Formula & Functional & Result \\
\hline
Os3Ag/Os(0001) at −1% strain, 300 °C, 1000 Pa & our DFT code (PBE) & lowest exchange energy with the second layer 2.06 eV; barrier of O + H 1.85 eV; barrier of OH + H 1.10 eV; log10 of the cleaning time in seconds 2.54 \\
Cu/Pd/Ru(0001) (ε = −0.2%, T = 190 °C) & VASP (RPBE) & lowest exchange energy with the second layer -0.22 eV; CO adsorption energy -0.529 eV; M-CO stretch of atop CO 380 cm⁻¹; C-O stretch of atop CO 2054 cm⁻¹ \\
Cu(111) surface under −1% strain at 165 °C and 100 Pa & RPBE & lowest exchange energy with the second layer 0.00 eV; barrier of O + H 1.05 eV; barrier of OH + H 0.92 eV \\
Pt$_{3}$In on Os(0001) with an interlayer of Re (T = 250 °C, strain = +2%) & VASP (RPBE) & lowest exchange energy with the second layer 1.85 eV; CO adsorption energy -0.828 eV; M-CO stretch of atop CO 439 cm⁻¹; C-O stretch of atop CO 2051 cm⁻¹ \\
Pt$_{3}$Au on Os(0001) at a strain of −1.5%, a temperature of 25 °C and a pressure of 10000 Pa & RPBE & lowest exchange energy with the second layer 1.69 eV; barrier of O + H 0.80 eV; barrier of OH + H 0.32 eV \\
Rh/Re/Ir(111) (ε = +1.5%, T = 110 °C) & VASP (RPBE) & lowest exchange energy with the second layer 0.92 eV; M-CO stretch of atop CO 432 cm⁻¹; C-O stretch of atop CO 2013 cm⁻¹ \\
Pt3Au/Ir(111) at +2% strain, 120 °C & our DFT code (PBE) & lowest exchange energy with the second layer 0.79 eV; desorption temperature 408 K; CO coverage 0.49 ML \\
Pt$_{3}$Au on Ru(0001) at a strain of −1%, a temperature of 300 °C and a pressure of 10000 Pa & our DFT code (PBE) & lowest exchange energy with the second layer 0.89 eV; barrier of O + H 0.75 eV; barrier of OH + H 0.24 eV; log10 of the cleaning time in seconds -4.97 \\
Pt3Sn/Ru(0001) at +1% strain, 150 °C & VASP (RPBE) & lowest exchange energy with the second layer 1.03 eV; M-CO stretch of atop CO 454 cm⁻¹; C-O stretch of atop CO 2063 cm⁻¹; desorption temperature 168 K; CO coverage 0.00 ML \\
Pt$_{3}$Sn on Ru(0001) with an interlayer of Re (T = 250 °C, strain = −1.7%) & VASP (RPBE) & lowest exchange energy with the second layer 1.73 eV; CO adsorption energy -0.214 eV; M-CO stretch of atop CO 483 cm⁻¹; C-O stretch of atop CO 2063 cm⁻¹ \\
Ni(111)-supported Ni$_{3}$Pd with an applied strain of +2% at 170 °C & RPBE & lowest exchange energy with the second layer 0.56 eV; CO adsorption energy -1.34 eV \\
Pt/Rh(111) at +1% strain, 150 °C, 10000 Pa & RPBE & lowest exchange energy with the second layer 0.43 eV; barrier of O + H 0.86 eV; barrier of OH + H 0.23 eV \\
palladium on the (0001) face of ruthenium (temperature 250 °C, pressure 100 Pa) & VASP (RPBE) & lowest exchange energy with the second layer 1.00 eV; barrier of O + H 0.97 eV; barrier of OH + H 0.68 eV; log10 of the cleaning time in seconds -1.18 \\
Pt(111) surface under +2% strain at 110 °C and 10000 Pa & VASP (RPBE) & lowest exchange energy with the second layer 0.00 eV; barrier of OH + H 0.73 eV; log10 of the cleaning time in seconds 2.92 \\
Au(111), 165 °C, 100 Pa & VASP (RPBE) & lowest exchange energy with the second layer 0.00 eV; barrier of O + H 0.70 eV; barrier of OH + H 0.22 eV; log10 of the cleaning time in seconds 7.66 \\
Os(0001) at +0.5% strain, 25 °C, 100 Pa & VASP (RPBE) & lowest exchange energy with the second layer 0.00 eV; barrier of O + H 1.49 eV; log10 of the cleaning time in seconds 11.1 \\